First-principles data

- single-silanol-terminated (101) surface of α-cristobalite SiO$_{2}$ with a hydroxyl density of 4.9 nm⁻², etch step (*O)2Si(OH)2 + HCOOH(g) → (*O)Si(OCHO)(OH)2 + *OH (HCOOH breaking the Si-O back bond; once the site has reacted with 1 H2O), in-plane cell area of 1.63 nm²: r2SCAN+rVV10 position of the slab's highest filled level prior to reaction, with the vacuum level set to zero -8.41 eV, lowest unoccupied orbital energy of the initial slab on the absolute vacuum scale -1.82 eV, dipole change Δμ per cell along the outward surface normal (TS minus starting surface) 0.65 e Å
- Cl/Si(001)-(2×1) surface, reaction GeCl2(g) + Cl* → GeCl3* (insertion in a surface bond) at a surface Si atom, simulation cell of area 2.36 nm²: r2SCAN+rVV10 (remark: its k-points omit Γ, so the gap may be too wide) ε$_{HOMO}$ of the starting slab relative to the vacuum level -6.37 eV, position of the initial slab's lowest empty electronic state relative to E$_{vac}$ -4.53 eV